Computed values

C34H42N6NiS4 [P-1], at 2 GPa / r2SCAN+D3(BJ) / lowest zone-centre optic mode frequency (negative when imaginary) 34.83 1/cm
RbKNaBi [P6$_3$mc, hexagonal] / DFT (PBEsol) (remark: without LO-TO splitting) / highest Γ-point phonon frequency 140 1/cm